Calculations on tetragonal NiAgCu2 (space group I-4m2, tetragonal) with DFT-PBEsol yield a Debye temperature derived from elastic moduli of 326.9 K.
With DFT-PBEsol, we obtain for perovskite lanthanum yttriate (+1.2% equibiaxial strain in (001)) a volume of 15 Å3/atom.
With DFT-HSE06, we obtain for tetragonal CoRh2Zn (space group P4/mmm, tetragonal) a volume of 13 Å3/atom.
Calculations on trigonal Co2AlSi2 (space group P-3m1, trigonal) (+2% equibiaxial strain in (0001)) with DFT-r2SCAN yield a softest optical mode frequency at q = 0 (negative if unstable) of 204.1 cm⁻¹.
Calculations on triclinic ordered Sn0.25Si0.75STe (space group P1, triclinic) with HSE06+D3(BJ) yield a formation enthalpy of -0.4 eV per atom.
Calculations on orthorhombic dibarium stannate (space group Fddd, orthorhombic) with SCAN+rVV10 yield a CBM effective mass of 0.42 mₑ.
Calculations on rhombohedral ordered Ba0.5Sr0.5HfO3 (space group R3, rhombohedral) (+2.25% shear deformation between [0001] and [11-20]) with DFT-r2SCAN yield a mean NN distance of 2.147 angstrom, a shortest Sr–neighbor distance in the first coordination shell of 2.437 angstrom and a longest Sr–neighbour distance in the first coordination sphere of 2.643 angstrom.
Calculations on rhombohedral Ga5Al2PAs6 (space group R3m, rhombohedral) with DFT-PBEsol yield a CBM effective mass of 0.06 mₑ.